DFT results

hybrid DFT (HSE06) predicts that a (100)-oriented surface of orthorhombic Al3In2P2As3 (Imm2) (6.1 Å thick film) has an E_vac − E_CBM of 4.67 eV.
DFT (r2SCAN) gives Ni substituting for Fe (next to 4 Al and 8 Fe) in Fe6GaAl (P4/mmm) (4.17% Ni) a lattice parameter a of 3.601 Å, a lattice parameter c of 7.439 Å, an average nearest-neighbor distance at the 12-coordinate dopant site of 2.559 Å and a relative change in volume per atom of -0.188 %.
DFT (PBEsol) predicts that a neutral Ga(Cu) center in rhombohedral Sn2GaCuO6 (R3) (40-atom supercell, referenced to the pure elements) has an E_form of -1.39 eV.
DFT-LDA predicts that rhombohedral Bi2SSe2 (R3m) has a calculated minimum direct band gap of 0.623 eV.
hybrid DFT (HSE06) predicts that a neutral Se vacancy (next to 4 Cu) in Cu4TeSe5 (Pmmn) (40-atom cell, from the pure elements) (remark: doubtful: it includes the strain energy of another functional's geometry) has an E_form of 0.24 eV.
WC gives a neutral Vac(Si) center (next to 8 Mo and 2 P) in monoclinic Mo10Si5P (C2) (32-atom supercell, referenced to the pure elements) (remark: doubtful: it includes the strain energy of another functional's geometry) an E_form of 1.58 eV.
DFT-LDA gives a sheet of rhombohedral ZnPbTe2 (R3m) (3-layer-thick film) (remark: doubtful) an E_vac − E_VBM of 5.43 eV.
In experiments on C (diamond, Fd-3m), the band gap is 5.6 eV. ωB97X gives AA-stacked graphite (carbon) a calculated largest spacing between adjacent energy levels near the Fermi level of 2.532 eV and a calculated energy gap between occupied and unoccupied states of 2.532 eV.